According to PBE, the (100) surface of YAgTe2 (P-421m) (17.3 Å film) (remark: doubtful: it includes the strain energy of another functional's geometry) has a specific surface energy of 0.36 J m⁻². At the PET-MAD-S 1.6 (machine-learned potential) level, the (112̄0) facet of Sn₂CGe (#160) (thickness t = 3.9 Å) shows a specific surface energy of 0.57 J m⁻². At the PBE+D3(BJ) level, the (0001) surface of hexagonal Na3Sb (P63/mmc) (4.8 Å film) (remark: doubtful: it includes the strain energy of another functional's geometry) shows a specific surface energy of 0.42 J m⁻². According to rev-vdW-DF2, the (112̄0) facet of AlVC₂ (#156) (thickness t = 8.5 Å) (remark: doubtful: it includes the strain energy of another functional's geometry) has a specific surface energy of 2.18 J m⁻². At the PBEsol level, the (010) facet of ordered AlP₀.₂₅As₀.₇₅ (#8) (thickness t = 7.9 Å) shows a specific surface energy of 0.75 J m⁻². According to PBE, the (110) facet of NaCl-type ScP (thickness t = 11.3 Å) has a specific surface energy of 1.53 J m⁻². At the PBEsol level, the (111) facet of Li₃As (#221) (thickness t = 6.8 Å) shows a specific surface energy of 0.52 J m⁻². At the MACE-MPA-0+D3(BJ) (machine-learned potential) level, the (112̄0) facet of ordered In₀.₅Ga₀.₅N (#160) (thickness t = 8.5 Å) shows a specific surface energy of 1.54 J m⁻². According to revPBE+D3(BJ), the (101) facet of CaCdF₄ (#123) (thickness t = 6.4 Å) (remark: doubtful: it includes the strain energy of another functional's geometry) has a specific surface energy of 0.56 J m⁻². According to LDA, the (110) surface of Pt2Mo-type VNi2 (Immm) (10.2 Å film) (remark: doubtful: it includes the strain energy of another functional's geometry) has a specific surface energy of 2.96 J m⁻². At the PBE level, the (112̄0) facet of WC-type TaN (thickness t = 13.3 Å) shows a specific surface energy of 3.10 J m⁻². According to PBE, the (001) surface of Ca2Sn (Pnma) (4.8 Å film) has a specific surface energy of 0.79 J m⁻². At the PBE+D3(BJ) level, the (112̄0) facet of ordered Mg₀.₅Zn₀.₅Se (#156) (thickness t = 4.1 Å) (remark: doubtful: it includes the strain energy of another functional's geometry) shows a specific surface energy of 0.53 J m⁻². According to PET-OMat-S (machine-learned potential), the (010) facet of CoNiRu (#44) (thickness t = 7.1 Å) has a specific surface energy of 2.61 J m⁻². According to r2SCAN, the (110) facet of LiIn (#221) (thickness t = 18.9 Å) has a specific surface energy of 0.42 J m⁻². At the PET-OMat-S (machine-learned potential) level, the (112̄0) facet of InGaNAs (#156) (thickness t = 3.7 Å) shows a specific surface energy of -0.08 J m⁻².